{"formula": "hydroxylated hexagonal La2O3(0001), with 10.0 OH per nm²", "case": "Ti atom (in C4H13N2OTi; bonded to O and 2 N, and to 2 O of the surface) of the adsorbed product of the step O-Ti(NMe2)3* + H2O → O-Ti(NMe2)2(OH)* + HNMe2 (earlier: Ti(NMe2)4 binds at O-H and loses NMe2 as HNMe2), coverage 0.83 per nm²", "xc": "r2SCAN+rVV10", "remark": "one of several forms of this termination; the surface is metastable, as it has a lower form; the product may have lower forms", "Ti–O bond length [Å]": 1.96, "distance from Ti to its nearest bonded N neighbour [Å]": 1.97, "largest bonded Ti–N distance [Å]": 1.98, "shortest Ti–O bond length to the surface [Å]": 1.77, "longest adsorbate–surface Ti–O bond [Å]": 2.11, "height relative to the topmost heavy atom of the surface before adsorption [Å]": 1.3}